- α-cristobalite SiO2(101) with 4.9 single silanols per nm², band of the rock of CH3 bonded to Si (the highest in wavenumber of 3 such; 3 modes per cell) at the reacting site before the step O-SiMe3* + WF6 → O-WF5* + SiMe3F (earlier: SiMe3(NMe2) binds at O-H and loses NMe2 as HNMe2), 1.6 nm² cell: PBEsol (remark: such values missed their lab check in r2SCAN+rVV10) intensity-weighted band center in the harmonic approximation 831 cm^-1
- As dangling bond (backed by two Ga) with added F near the interface of Al2O3 on As-terminated GaAs(001), 0.7 Å inside the GaAs from interface 1, where its top As-terminated (001) surface meets Al2O3: HSE06 (remark: one site in one model; shallow levels aren't counted; a lower structure may be missing; the passivant doesn't stay bonded at the defect; the defect moves or rebonds away from this site) sole stable charge state within the GaAs band gap 0.00 e
- amorphous Ga-Zn-O with Ga:Zn = 5:1, Ga atom (bonded to 5 O at 1.90 to 1.96 Å), quenched sample no. 8, free of defects: r2SCAN with semicore states (remark: such values missed their lab check; a learned potential made the glass) C_Q (e²qQ/h) of ⁷¹Ga 22.2 MHz
- Be-doped SiGe (F-43m, 3.7×10²⁰ cm⁻³, 1.56% of Si sites substituted), ordered alloy phase, periodic dopants in the neutral charge state, undoped r2SCAN lattice vectors, spin-orbit effects omitted: LAK on r2SCAN geometries (remark: the same calculation in HSE06 missed its lab check) calculated band-gap change ΔEg for jellium hole doping of the pure host to the same carrier concentration 0.015 eV, m*h,opt of the undoped host at matched carrier density with jellium compensation 0.335 mₑ, bare plasma frequency ωp of the pristine host at equal hole density in a uniform neutralising background 1.74 eV
- pristine GaAs(110), surface As atom (bonded to 3 Ga, and to B of the adsorbate; 0.2 Å below the adsorbate-free surface's top heavy atom) beside intact adsorbed BF3, adsorption density 0.74 nm⁻²: HSE06 ΔSCF on r2SCAN+rVV10 geometries (remark: its lab check passed, but had no case like this; its calibration, in a metal, may not carry over) As 3d5/2 binding energy (referenced to the vacuum level of the adsorbate-free surface, calibrated to one measured line) 45.88 eV
- reaction HCOOH* → HCO* + OH* on Ru(0001) precovered with 1.3 hfac per nm², 1.59 nm² cell, hfac: hexafluoroacetylacetonate: harmonic transition-state theory on optB88-vdW//rev-vdW-DF2 (remark: the same calculation in rev-vdW-DF2 missed its lab check on clean surfaces' barriers) log10 of the reverse rate coefficient in s⁻¹ per surface site at 300 °C, for unit coverages of the reacting species 5.4
- GaN, gallium-site manganese next to gallium-site aluminum, charge -1, spin 5/2, about C1 symmetry, nucleus: Ga with 4 N at 1.91 to 1.96 Å, 3.18 Å from the atom with the most spin: DD-PBE0 on HSE06 geometries ⁶⁹Ga quadrupolar coupling constant CQ -10.5 MHz, ∫(ρ↑ − ρ↓) dV over the atom's Voronoi cell 0.007 electrons
- initially bare rutile SnO2(110) surface at HF coverage of 1.6 nm⁻², 1.29 nm² slab cell: HSE06//r2SCAN+rVV10 (remark: sensitive to the slab's thickness) surface-modification-induced change in vacuum level relative to the electrostatic potential at the slab center 0.04 eV